Calculated properties

Calculations on AlKTe2 (space group I4/mcm, no. 140) with derived from AMSET without the carriers' screening of phonons (r²SCAN's bands fitted to HSE06's, with spin-orbit coupling), and from the phonons' Boltzmann equation (r²SCAN+rVV10) yield a peak n-type ZT at 600 K with the lattice thermal conductivity scaled from 300 K of 0.208.
Calculations on Sc2O2S (space group P63/mmc, no. 194) with derived from AMSET without the carriers' screening of phonons (r²SCAN's bands fitted to HSE06's, with spin-orbit coupling), and from the phonons' Boltzmann equation (r²SCAN+rVV10) yield a peak n-type ZT at 600 K with the lattice thermal conductivity scaled from 300 K of 0.0393.
With derived from AMSET without the carriers' screening of phonons (r²SCAN's bands fitted to HSE06's, with spin-orbit coupling), and from the phonons' Boltzmann equation (r²SCAN+rVV10), we obtain for chalcopyrite ZnSiAs2 (space group I-42d, no. 122) a peak n-type ZT at 600 K with the lattice thermal conductivity scaled from 300 K of 0.31.
With derived from AMSET without the carriers' screening of phonons (r²SCAN's bands fitted to HSE06's, with spin-orbit coupling), and from the phonons' Boltzmann equation (r²SCAN), we obtain for β-GaO(OH) (space group Pmn21) a peak n-type ZT at 600 K with the lattice thermal conductivity scaled from 300 K of 0.0167.
Calculations on ordered Mg0.5Hg0.5Te (space group I-42d, no. 122) (temperature: 300) with derived from AMSET without the carriers' screening of phonons (r²SCAN's bands fitted to HSE06's, with spin-orbit coupling), and from the phonons' Boltzmann equation (r²SCAN) yield a peak n-type ZT at 600 K with the lattice thermal conductivity scaled from 300 K of 0.3735.
Calculations on ordered ZnTe0.5S0.5 (space group Cm, no. 8) with derived from AMSET without the carriers' screening of phonons (r²SCAN's bands fitted to HSE06's, with spin-orbit coupling), and from the phonons' Boltzmann equation (r²SCAN) yield a peak n-type ZT at 600 K with the lattice thermal conductivity scaled from 300 K of 0.053.
Calculations on zinc-blende MgTe (temperature: 600, bands: hse06, carriers: electrons, doping: 19) with derived from AMSET without the carriers' screening of phonons (r²SCAN's bands fitted to HSE06's, with spin-orbit coupling), and from the phonons' Boltzmann equation (r²SCAN) yield a peak n-type ZT at 600 K with the lattice thermal conductivity scaled from 300 K of 0.0424.
Calculations on AlCuSeS (space group I212121, no. 24) with derived from AMSET without the carriers' screening of phonons (r²SCAN's bands fitted to HSE06's, with spin-orbit coupling), and from the phonons' Boltzmann equation (r²SCAN) yield a peak n-type ZT at 600 K with the lattice thermal conductivity scaled from 300 K of 0.156.
Calculations on In2CdGeN4 (space group I-42m, no. 121) with derived from AMSET without the carriers' screening of phonons (r²SCAN's bands fitted to HSE06's, with spin-orbit coupling), and from the phonons' Boltzmann equation (r²SCAN+rVV10) yield a peak n-type ZT at 600 K with the lattice thermal conductivity scaled from 300 K of 0.0173.
With derived from AMSET without the carriers' screening of phonons (r²SCAN's bands fitted to HSE06's, with spin-orbit coupling), and from the phonons' Boltzmann equation (r²SCAN), we obtain for Zn2CdO3 (space group Cc, no. 9) a peak n-type ZT at 600 K with the lattice thermal conductivity scaled from 300 K of 0.0407.
With derived from AMSET without the carriers' screening of phonons (r²SCAN's bands fitted to HSE06's, with spin-orbit coupling), and from the phonons' Boltzmann equation (r²SCAN+rVV10), we obtain for Cu2CdSiSe4 (space group Pmn21) a peak n-type ZT at 600 K with the lattice thermal conductivity scaled from 300 K of 0.244.
Calculations on In2Ag2SeS3 (space group C2, no. 5) with derived from AMSET without the carriers' screening of phonons (r²SCAN's bands fitted to HSE06's, with spin-orbit coupling), and from the phonons' Boltzmann equation (r²SCAN+rVV10) yield a peak n-type ZT at 600 K with the lattice thermal conductivity scaled from 300 K of 0.64.
With derived from AMSET without the carriers' screening of phonons (r²SCAN's bands fitted to HSE06's, with spin-orbit coupling), and from the phonons' Boltzmann equation (r²SCAN), we obtain for GaInAg2S4 (space group I-4, no. 82) a peak n-type ZT at 600 K with the lattice thermal conductivity scaled from 300 K of 0.474.
Calculations on Ba3AsP2 (space group P-62m, no. 189) with derived from AMSET without the carriers' screening of phonons (r²SCAN's bands fitted to HSE06's, with spin-orbit coupling), and from the phonons' Boltzmann equation (r²SCAN+rVV10) yield a peak n-type ZT at 600 K with the lattice thermal conductivity scaled from 300 K of 0.237.
With derived from AMSET without the carriers' screening of phonons (r²SCAN's bands fitted to HSE06's, with spin-orbit coupling), and from the phonons' Boltzmann equation (r²SCAN+U), we obtain for Cu2CaO4 (space group I41/a, no. 88) a peak n-type ZT at 600 K with the lattice thermal conductivity scaled from 300 K of 0.058.
With derived from AMSET without the carriers' screening of phonons (r²SCAN's bands fitted to HSE06's, with spin-orbit coupling), and from the phonons' Boltzmann equation (r²SCAN+rVV10), we obtain for SnRhS (space group P21/c, no. 14) a peak n-type ZT at 600 K with the lattice thermal conductivity scaled from 300 K of 0.256.